Computed values

Calculations on the reaction SiMe3(NMe2) → C5H14NSi* + H* (by C-H scission; SiMe3(NMe2) = (dimethylamino)trimethylsilane) on clean (110) surface of molybdenum (1.12 nm² surface unit cell) with r2SCAN+rVV10 yield a Bader charge of the reacting Mo atom at the transition state of 0.21 e, a Bader charge of the reacting C atom at the transition state of -1.02 e and a Bader charge of the reacting H atom at the transition state of -0.13 e.